Formula, Space group, Case, Functional, Remark, Result
cubic RhAl, Pm-3m, "freestanding 1.83-nm-diameter nanowire oriented along the [110] direction, 84 atoms/cell, cell formula Al42Rh42, 300 K, I ∥ wire axis", PBEsol on rescaled r²SCAN geometries, not checked against measurements; the k-mesh may miscount a channel, ballistic conductance 11.0 G₀; conductance per unit cross-section in the ballistic limit 0.325 ×10¹⁵ S/m²; Sharvin conductance per unit area relative to the bulk value 0.769; conductivity relative to bulk at the same constant relaxation time 0.415
polar orthorhombic ZrO2 with Ce substituting for 6.25% of the cations, -, "(111) film, -1% biaxial strain, one Zr30Ce2O64 SQS", HSE06 on r²SCAN+rVV10 geometries, not checked against measurements, calculated VBM–CBM gap (counting any defect levels) 4.02 eV
a-In–Ga–Zn–O with cation ratio In:Ga:Zn = 2:2:1, -, "In atom (neighbours O at 2.11, 2.15, 2.16, 2.18 and 2.18 Å; nearest metal Ga at 3.06 Å), no defects, quench #2", DFT-r2SCAN, not checked against measurements; a learned potential made the glass, initial-state chemical shift of the In 1s binding energy from its mean in the defect-free film 0.39 eV
the reaction TiF4* + AlCl2* → AlCl2F* + TiF3* on Al-terminated γ-TiAl(110), -, -, r²SCAN+rVV10//rev-vdW-DF2, this method puts whole depositions too far uphill; the energy of spin polarization is rev-vdW-DF2's; the slab's lower magnetic state isn't used, reaction energy with each species adsorbed separately 0.52 eV
cubic In2O3, -, "interstitial fluorine atom paired with fluorine on the oxygen site, charge +1, spin 1/2, about C1 symmetry, nucleus: In with 5 O at 2.10 to 2.23 Å and 1 F at 2.16 Å, 2.23 Å from the atom with the most spin", DFT-HSE06, -, NQCC of ¹¹⁵In 244 MHz; quadrupolar asymmetry parameter ηQ 0.58; local spin population from Voronoi analysis 0.001 electrons; local s-channel spin population (PAW-sphere projection) -0.006 electrons; Np↑ − Np↓ in the atom's PAW sphere -0.002 electrons; d contribution to the site's PAW-sphere spin magnetisation 0.008 electrons
cubic Si, Fd-3m, "cleavage fracture on a (111) plane decorated with In_Si substitutional defects, 1.95 In atoms/nm² (1 per 4 primitive surface cells), charge-neutral supercell, cleaved between atomic layers 2.36 Å apart", r²SCAN+rVV10 on r²SCAN geometries, not checked against measurements, "change in unrelaxed cleavage energy per In atom with respect to the pristine crystal -0.54 eV; critical stress σc for rigid cleavage, estimated at the r²SCAN peak-stress opening 21.3 GPa; relative change in peak traction compared with the pure crystal, estimated at the r2SCAN peak opening -6.3 %"
an isolated pair of neutral Ge and Hg atoms, -, "lowest electronic state found, classical scattering by the repulsive part of the potential, by centre-of-mass energy", scalar-relativistic PBE0, not checked against measurements, MTCS at 100 eV 4.85 Å²; MTCS at 300 eV 3.17 Å²; MTCS at 1000 eV 1.79 Å²; MTCS at 3000 eV 0.987 Å²
"reaction GeH2F(g) + e⁻ → GeH2⁺(g, loosely bound complex) + F(g) + 2e⁻", -, -, r²SCAN-D4//ωB97X-D3(BJ), not checked against measurements, 0 K thermochemical limit for the reaction 13.32 eV